First-principles data

crystal & space group & functional & result & experimental value \\
\hline
monoclinic C$_{6}$H$_{12}$O & Pc & r2SCAN+rVV10 & m$_{e}$* (DOS) 3.4 m_e; effective DOS N$_{c}$ (T = 300 K) 1.6e+20 per cm³; energy difference between the first and second conduction bands 0.04 eV; hole effective mass m$_{p}$* 12 m_e; DOS effective mass m*$_{DOS}$ (holes) 9.7 m_e; VB effective density of states at 300 K 7.6e+20 per cm³ & - \\
monoclinic CsTi$_{2}$Br$_{7}$ & P2$_{1}$/m & r2SCAN+U+rVV10 & m$_{e}$* (DOS) 11 m_e; effective DOS N$_{c}$ (T = 300 K) 8.7e+20 per cm³; separation between the lowest conduction band and the next one of the same spin 0.09 eV; DOS effective mass m*$_{DOS}$ (holes) 22 m_e; VB effective density of states at 300 K 2.5e+21 per cm³; energy offset ΔE to the next same-spin valence band 0.00 eV & - \\
monoclinic K$_{2}$Zr$_{6}$O$_{13}$ & C2/m & r2SCAN & m$_{e}$* (DOS) 4.7 m_e; effective DOS N$_{c}$ (T = 300 K) 2.6e+20 per cm³; energy difference between the first and second conduction bands 0.00 eV; hole effective mass m$_{p}$* 9.1 m_e; DOS effective mass m*$_{DOS}$ (holes) 13 m_e; VB effective density of states at 300 K 1.1e+21 per cm³ & - \\
BaRh(SO4)2 & P-1 & r2SCAN & m$_{e}$* (DOS) 5.4 m_e; effective DOS N$_{c}$ (T = 300 K) 3.1e+20 per cm³; separation between the lowest conduction band and the next one of the same spin 2.34 eV; energy offset to the CBM of the other spin channel 0.14 eV; hole effective mass m$_{p}$* 12 m_e; DOS effective mass m*$_{DOS}$ (holes) 8.7 m_e & - \\
tetragonal zirconium germanate & I4$_{1}$/amd & r2SCAN & m$_{e}$* (DOS) 0.73 m_e; effective DOS N$_{c}$ (T = 300 K) 1.6e+19 per cm³; energy difference between the first and second conduction bands 0.37 eV; hole effective mass m$_{p}$* 2.6 m_e; DOS effective mass m*$_{DOS}$ (holes) 4.2 m_e; VB effective density of states at 300 K 2.2e+20 per cm³ & - \\
tetragonal silicon diselenide & P$\bar{4}$m2 & r2SCAN+rVV10 & m$_{e}$* (DOS) 1.4 m_e; effective DOS N$_{c}$ (T = 300 K) 4.2e+19 per cm³; energy difference between the first and second conduction bands 0.04 eV; hole effective mass m$_{p}$* 0.79 m_e; DOS effective mass m*$_{DOS}$ (holes) 4.0 m_e; VB effective density of states at 300 K 2e+20 per cm³ & - \\
tetragonal HfGeVO$_{6}$ & P4$_{2}$nm & r2SCAN+U & m$_{e}$* (DOS) 14 m_e; effective DOS N$_{c}$ (T = 300 K) 1.3e+21 per cm³; separation between the lowest conduction band and the next one of the same spin 0.10 eV; hole effective mass m$_{p}$* 7.3 m_e; DOS effective mass m*$_{DOS}$ (holes) 12 m_e; VB effective density of states at 300 K 1e+21 per cm³ & - \\
monoclinic Tl$_{2}$Cu$_{3}$PdF$_{12}$ & C2 & r2SCAN & m$_{e}$* (DOS) 5.2 m_e; effective DOS N$_{c}$ (T = 300 K) 3e+20 per cm³; separation between the lowest conduction band and the next one of the same spin 0.06 eV; hole effective mass m$_{p}$* 5.8 m_e; DOS effective mass m*$_{DOS}$ (holes) 10 m_e; VB effective density of states at 300 K 8.2e+20 per cm³ & - \\
monoclinic K$_{4}$U$_{3}$Si$_{4}$O$_{17}$ & C2/m & r2SCAN+U & m$_{e}$* (DOS) 18 m_e; effective DOS N$_{c}$ (T = 300 K) 2e+21 per cm³; separation between the lowest conduction band and the next one of the same spin 0.00 eV; DOS effective mass m*$_{DOS}$ (holes) 17 m_e; VB effective density of states at 300 K 1.8e+21 per cm³; energy offset ΔE to the next same-spin valence band 0.31 eV & - \\
Ruddlesden-Popper Sr2HfO4 & I4/mmm & r2SCAN & m$_{e}$* (DOS) 1.2 m_e; effective DOS N$_{c}$ (T = 300 K) 3.1e+19 per cm³; energy difference between the first and second conduction bands 0.29 eV; hole effective mass m$_{p}$* 1.8 m_e; DOS effective mass m*$_{DOS}$ (holes) 3.6 m_e; VB effective density of states at 300 K 1.7e+20 per cm³ & - \\
triclinic Cs$_{2}$SiO$_{2}$(OH)$_{2}$ & P$\bar{1}$ & r2SCAN & m$_{e}$* (DOS) 0.44 m_e; effective DOS N$_{c}$ (T = 300 K) 7.4e+18 per cm³; energy difference between the first and second conduction bands 0.90 eV; hole effective mass m$_{p}$* 9.8 m_e; DOS effective mass m*$_{DOS}$ (holes) 11 m_e; VB effective density of states at 300 K 9.5e+20 per cm³ & - \\
trigonal RbGa(SeO$_{4}$)$_{2}$ & P$\bar{3}$ & r2SCAN & m$_{e}$* (DOS) 0.60 m_e; effective DOS N$_{c}$ (T = 300 K) 1.2e+19 per cm³; energy difference between the first and second conduction bands 1.25 eV; hole effective mass m$_{p}$* 3.8 m_e; DOS effective mass m*$_{DOS}$ (holes) 5.9 m_e; VB effective density of states at 300 K 3.6e+20 per cm³ & - \\
MgCr2O6 & C2/m & r2SCAN+U & m$_{e}$* (DOS) 14 m_e; effective DOS N$_{c}$ (T = 300 K) 1.3e+21 per cm³; separation between the lowest conduction band and the next one of the same spin 0.01 eV; hole effective mass m$_{p}$* 3.8 m_e; DOS effective mass m*$_{DOS}$ (holes) 4.8 m_e; VB effective density of states at 300 K 2.6e+20 per cm³ & - \\
monoclinic LiBeInBr$_{4}$ & P2$_{1}$/m & r2SCAN+rVV10 & m$_{e}$* (DOS) 3.7 m_e; effective DOS N$_{c}$ (T = 300 K) 1.8e+20 per cm³; energy difference between the first and second conduction bands 0.00 eV; hole effective mass m$_{p}$* 1.0 m_e; DOS effective mass m*$_{DOS}$ (holes) 1.7 m_e; VB effective density of states at 300 K 5.7e+19 per cm³ & - \\
cubic YRhTe & F$\bar{4}$3m & r2SCAN & m$_{e}$* (DOS) 0.20 m_e; effective DOS N$_{c}$ (T = 300 K) 2.2e+18 per cm³; energy difference between the first and second conduction bands 0.53 eV; hole effective mass m$_{p}$* 0.23 m_e; DOS effective mass m*$_{DOS}$ (holes) 0.74 m_e; VB effective density of states at 300 K 1.6e+19 per cm³ & - \\
orthorhombic FrCoO$_{2}$ & Cmcm & r2SCAN+U & m$_{e}$* (DOS) 3.9 m_e; effective DOS N$_{c}$ (T = 300 K) 2e+20 per cm³; separation between the lowest conduction band and the next one of the same spin 0.19 eV; hole effective mass m$_{p}$* 6.8 m_e; DOS effective mass m*$_{DOS}$ (holes) 13 m_e; VB effective density of states at 300 K 1.2e+21 per cm³ & - \\
fluorite neptunium dioxide & - & r2SCAN & m$_{e}$* (DOS) 8.6 m_e; effective DOS N$_{c}$ (T = 300 K) 6.3e+20 per cm³; separation between the lowest conduction band and the next one of the same spin 0.44 eV; energy offset to the CBM of the other spin channel 0.88 eV; hole effective mass m$_{p}$* 3.8 m_e; DOS effective mass m*$_{DOS}$ (holes) 7.4 m_e & - \\
RbCu2I3 & Pnma & r2SCAN+rVV10 & m$_{e}$* (DOS) 0.29 m_e; effective DOS N$_{c}$ (T = 300 K) 3.9e+18 per cm³; energy difference between the first and second conduction bands 0.39 eV; hole effective mass m$_{p}$* 7.6 m_e; DOS effective mass m*$_{DOS}$ (holes) 11 m_e; VB effective density of states at 300 K 9.3e+20 per cm³ & - \\
CeHgSbO & P4/nmm & r2SCAN & m$_{e}$* (DOS) 0.83 m_e; effective DOS N$_{c}$ (T = 300 K) 1.9e+19 per cm³; separation between the lowest conduction band and the next one of the same spin 0.00 eV; energy offset to the CBM of the other spin channel 0.08 eV; hole effective mass m$_{p}$* 1.4 m_e; DOS effective mass m*$_{DOS}$ (holes) 1.7 m_e & - \\
monoclinic ordered RuSe$_{0.5}$S$_{1.5}$ & P2$_{1}$ & r2SCAN & m$_{e}$* (DOS) 0.37 m_e; effective DOS N$_{c}$ (T = 300 K) 5.6e+18 per cm³; energy difference between the first and second conduction bands 1.65 eV; hole effective mass m$_{p}$* 2.2 m_e; DOS effective mass m*$_{DOS}$ (holes) 5.5 m_e; VB effective density of states at 300 K 3.3e+20 per cm³ & - \\
BiMg2InO6 & R3 & r2SCAN & m$_{e}$* (DOS) 0.36 m_e; effective DOS N$_{c}$ (T = 300 K) 5.3e+18 per cm³; energy difference between the first and second conduction bands 4.06 eV; hole effective mass m$_{p}$* 3.6 m_e; DOS effective mass m*$_{DOS}$ (holes) 14 m_e; VB effective density of states at 300 K 1.3e+21 per cm³ & - \\
triclinic CsHg$_{2}$PuBr$_{8}$ & P$\bar{1}$ & r2SCAN+rVV10 & m$_{e}$* (DOS) 5.3 m_e; effective DOS N$_{c}$ (T = 300 K) 3e+20 per cm³; separation between the lowest conduction band and the next one of the same spin 0.02 eV; energy offset to the CBM of the other spin channel 0.13 eV; DOS effective mass m*$_{DOS}$ (holes) 18 m_e; VB effective density of states at 300 K 1.9e+21 per cm³ & - \\
RbKSiSeS2 & C2/m & r2SCAN+rVV10 & m$_{e}$* (DOS) 1.1 m_e; effective DOS N$_{c}$ (T = 300 K) 3e+19 per cm³; energy difference between the first and second conduction bands 0.87 eV; hole effective mass m$_{p}$* 1.9 m_e; DOS effective mass m*$_{DOS}$ (holes) 2.4 m_e; VB effective density of states at 300 K 9.2e+19 per cm³ & - \\
hexagonal iron phosphate & P6$_{3}$mc & r2SCAN+U & m$_{e}$* (DOS) 6.3 m_e; effective DOS N$_{c}$ (T = 300 K) 4e+20 per cm³; separation between the lowest conduction band and the next one of the same spin 0.00 eV; hole effective mass m$_{p}$* 5.5 m_e; DOS effective mass m*$_{DOS}$ (holes) 12 m_e; VB effective density of states at 300 K 1.1e+21 per cm³ & - \\
rhombohedral zinc triflate & R$\bar{3}$ & r2SCAN+rVV10 & m$_{e}$* (DOS) 2.4 m_e; effective DOS N$_{c}$ (T = 300 K) 9.4e+19 per cm³; energy difference between the first and second conduction bands 0.87 eV; hole effective mass m$_{p}$* 3.0 m_e; DOS effective mass m*$_{DOS}$ (holes) 10 m_e; VB effective density of states at 300 K 8.4e+20 per cm³ & - \\
orthorhombic CuCrHfSe$_{4}$ & Imma & r2SCAN & m$_{e}$* (DOS) 0.27 m_e; effective DOS N$_{c}$ (T = 300 K) 3.5e+18 per cm³; separation between the lowest conduction band and the next one of the same spin 0.14 eV; hole effective mass m$_{p}$* 0.52 m_e; DOS effective mass m*$_{DOS}$ (holes) 0.74 m_e; VB effective density of states at 300 K 1.6e+19 per cm³ & - \\
monoclinic CoGeS & P2$_{1}$/c & r2SCAN & m$_{e}$* (DOS) 4.9 m_e; effective DOS N$_{c}$ (T = 300 K) 2.7e+20 per cm³; energy difference between the first and second conduction bands 0.30 eV; hole effective mass m$_{p}$* 0.56 m_e; DOS effective mass m*$_{DOS}$ (holes) 1.2 m_e; VB effective density of states at 300 K 3.5e+19 per cm³ & - \\
rhombohedral TlScSe$_{2}$ & R$\bar{3}$m & r2SCAN+rVV10 & m$_{e}$* (DOS) 3.5 m_e; effective DOS N$_{c}$ (T = 300 K) 1.6e+20 per cm³; energy difference between the first and second conduction bands 0.04 eV; hole effective mass m$_{p}$* 0.26 m_e; DOS effective mass m*$_{DOS}$ (holes) 0.32 m_e; VB effective density of states at 300 K 4.6e+18 per cm³ & - \\
trigonal zinc sulfide & P3m1 & r2SCAN & m$_{e}$* (DOS) 0.20 m_e; effective DOS N$_{c}$ (T = 300 K) 2.2e+18 per cm³; energy difference between the first and second conduction bands 0.02 eV; hole effective mass m$_{p}$* 1.3 m_e; DOS effective mass m*$_{DOS}$ (holes) 1.9 m_e; VB effective density of states at 300 K 6.4e+19 per cm³ & ZnS (phase not stated): hole mass 0.59 m_e \\
monoclinic PuVO$_{5}$ & C2/c & r2SCAN & m$_{e}$* (DOS) 7.9 m_e; effective DOS N$_{c}$ (T = 300 K) 5.6e+20 per cm³; separation between the lowest conduction band and the next one of the same spin 0.00 eV; energy offset to the CBM of the other spin channel 0.58 eV; hole effective mass m$_{p}$* 3.6 m_e; DOS effective mass m*$_{DOS}$ (holes) 2.4 m_e & - \\
monoclinic Na$_{2}$DySbTe$_{4}$ & P2/m & r2SCAN+rVV10 & m$_{e}$* (DOS) 0.29 m_e; effective DOS N$_{c}$ (T = 300 K) 4e+18 per cm³; energy difference between the first and second conduction bands 0.72 eV; hole effective mass m$_{p}$* 0.35 m_e; DOS effective mass m*$_{DOS}$ (holes) 0.45 m_e; VB effective density of states at 300 K 7.5e+18 per cm³ & - \\
tetragonal Ca$_{2}$SiO$_{3}$Cl$_{2}$ & I4/m & r2SCAN & m$_{e}$* (DOS) 0.49 m_e; effective DOS N$_{c}$ (T = 300 K) 8.6e+18 per cm³; energy difference between the first and second conduction bands 0.55 eV; hole effective mass m$_{p}$* 6.5 m_e; DOS effective mass m*$_{DOS}$ (holes) 5.5 m_e; VB effective density of states at 300 K 3.3e+20 per cm³ & - \\